DFT results

Pt2Si (I4/mmm), Si on Pt's site paired with one Pt vacancy by PBEsol + transition-state theory with r2SCAN vibrations (remark: the same calculation in r2SCAN missed its lab check on diffusion in compounds; a lower path may exist) -> lg D of the defect itself, ⊥ c, 300 °C, D in cm² s⁻¹ -11.2
surface V_Al on RuAl(111) (CsCl prototype, Al termination), bulk-truncated surface, most stable termination by PBEsol + transition-state theory with r2SCAN vibrations (remark: the same calculation in r2SCAN missed its lab check on pure metals' adatoms; this ideal face wouldn't be stable in equilibrium; uses lower magnetic states in which it wasn't relaxed) -> log10 of the single-defect diffusivity in cm² s⁻¹ at 300 °C -12.4, log₁₀ δD (surface mass transport, cm³/s, 100 °C, stoichiometric) -35.0, log₁₀ δD (surface mass transport, cm³/s, 300 °C, stoichiometric) -26.7, log₁₀ δD (surface mass transport, cm³/s, 400 °C, stoichiometric) -24.4
extra Ni atom adsorbed on the terminating Ni/Si layer of MnP-type NiSi(010), without surface reconstruction by RPBE + transition-state theory with r2SCAN vibrations (remark: the same calculation in r2SCAN missed its lab check on pure metals' adatoms; its lowest form is Si vacancy plus Si on Ni's site plus 2 × Ni adatom; this ideal face wouldn't be stable in equilibrium) -> base-10 logarithm of the defect diffusion coefficient (cm²/s) across [100] at 300 °C -11.0
the Si vacancy on Si/Zr-terminated CrB-type ZrSi(001), ideal cut by r2SCAN + transition-state theory with r2SCAN vibrations (remark: this method missed its lab check on pure metals' adatoms; may depend on the cell's size; uses lower magnetic states in which it wasn't relaxed; this ideal face wouldn't be stable in equilibrium) -> log10 of the surface-defect hopping diffusivity in cm²/s at 300 °C, parallel to [100] -11.9, log10 of the mass-transfer surface diffusivity δs·Ds in cm^3/s along [100] at 100 °C, stoichiometric composition -48.0, log10 of the mass-transfer surface diffusivity δs·Ds in cm^3/s along [100] at 300 °C, stoichiometric composition -34.5, log10 of the mass-transfer surface diffusivity δs·Ds in cm^3/s along [100] at 400 °C, stoichiometric composition -30.7
Zr₄Al₃ (P6/mmm), native Zr interstitial by PBEsol + transition-state theory with r2SCAN vibrations (remark: the same calculation in r2SCAN missed its lab check on diffusion in compounds; its lowest form is Zr on Al's site plus Al interstitial; a lower path may exist) -> lg D of the defect itself, ⊥ c, 300 °C, D in cm² s⁻¹ -6.4
RhSi (P2₁3), Rh_Si–V_Si defect complex by PBEsol + transition-state theory with r2SCAN vibrations (remark: the same calculation in r2SCAN missed its lab check on diffusion in compounds) -> base-10 logarithm of the defect diffusivity in cm²/s at 300 °C -11.7
Si adatom on the Si-terminated (010) surface of C49 TiSi₂, bulk-truncated surface, most stable termination by r2SCAN + transition-state theory with r2SCAN vibrations (remark: this method missed its lab check on pure metals' adatoms; this ideal face wouldn't be stable in equilibrium) -> log10 of the surface-defect hopping diffusivity in cm²/s at 300 °C, parallel to [100] -9.5
LuSi (Cmcm), native Lu interstitial by RPBE + transition-state theory with r2SCAN vibrations (remark: the same calculation in r2SCAN missed its lab check on diffusion in compounds; its lowest form is Lu on Si's site plus Si interstitial) -> base-10 logarithm of the b-axis defect diffusivity in cm²/s at 300 °C -16.4
AuAl (P2₁/m), native Al interstitial, beta = 92° by PBEsol + transition-state theory with r2SCAN vibrations (remark: the same calculation in r2SCAN missed its lab check on diffusion in compounds; the barrier is too low for transition-state theory; a lower path may exist) -> base-10 logarithm of the b-axis defect diffusivity in cm²/s at 300 °C -4.6
HfSi2 (Cmcm), Si vacancy by RPBE + transition-state theory with r2SCAN vibrations (remark: the same calculation in r2SCAN missed its lab check on diffusion in compounds) -> log10 of the defect diffusion coefficient along the a axis in cm²/s at 300 °C -13.2
Zr adatom on Al-terminated L12 Al3Zr(110), bulk-truncated surface, most stable termination by PBEsol + transition-state theory with r2SCAN vibrations (remark: the same calculation in r2SCAN missed its lab check on pure metals' adatoms) -> log10 of the surface-defect hopping diffusivity in cm²/s at 300 °C, parallel to [001] -11.1, log10 of the mass-transfer surface diffusivity δs·Ds in cm^3/s along [001] at 100 °C, stoichiometric composition -39.4, log10 of the mass-transfer surface diffusivity δs·Ds in cm^3/s along [001] at 300 °C, stoichiometric composition -28.9, log10 of the mass-transfer surface diffusivity δs·Ds in cm^3/s along [001] at 400 °C, stoichiometric composition -26.0
Al adatom on Al/Cu-terminated D513 Cu2Al3(10-10), bulk-truncated surface, most stable termination by PBEsol + transition-state theory with r2SCAN vibrations (remark: the same calculation in r2SCAN missed its lab check on pure metals' adatoms; this ideal face wouldn't be stable in equilibrium) -> base-10 logarithm of the defect diffusion coefficient (cm²/s) across [010] at 300 °C -8.1